crystal & system & theory & Bader charge of Zr (ground state) [e] & Bader charge of Zr (with the core hole, counting its charge) [e] \\
\hline
bare monoclinic ZrO2(-111) & surface Zr atom (bonded to 6 O, and to N of the adsorbate; 1.3 Å below the adsorbate-free surface's top heavy atom) beside intact adsorbed SiH2(NEt2)2, coverage 0.75 per nm² & r²SCAN on r²SCAN+rVV10 geometries & 2.64 & 2.65 \\